1. Sr2CuOsO6 (I4/m), (100) surface, 10.7 Å film: r2SCAN+D3(BJ)-ATM largest spin moment on one atom 0.937 μB
2. BaCuMnSe3 (Cmcm), (110) facet, thickness t = 7.6 Å: HSE06 largest spin moment on one atom 4.352 μB
3. sanguite (KCuCl3): PBEsol (remark: not the ground state) largest spin moment on one atom 0.488 μB
4. Ba2UMnS2O4 (I4/mmm): r2SCANh largest spin moment on one atom 4.475 μB
5. Cs2AuMnBr6 (I4/mmm), (100) surface, 7.7 Å film: r2SCAN+SOC largest spin moment on one atom 3.946 μB, largest orbital moment on one atom, in size 0.021 μB
6. β1-K2UF6, (10-10) facet, thickness t = 5.7 Å: PBEsol largest spin moment on one atom 1.664 μB
7. Mn2ZrWO8 (Cmmm): HSE06 (remark: not the ground state) largest spin moment on one atom 3.535 μB
8. AmI2 (P21/c), (001) surface, 15.2 Å film: MVS largest spin moment on one atom 6.879 μB
9. CsNiC2N2Cl (I4/mmm), substitutional Au impurity at the Ni site (next to 4 C), 1 in every 4 substituted: rMGGAC largest spin moment on one atom 1.692 μB
10. Be16PO15 (Cm): TPSS largest spin moment on one atom 0.338 μB
11. Sc2V2O7 (C2/m), (010) facet, thickness t = 8.9 Å: HSE06 largest spin moment on one atom 0.800 μB
12. Hf2Zr2VSe10 (C2/m), sheet, 1 layer: HSE06+D3(BJ) largest spin moment on one atom 1.209 μB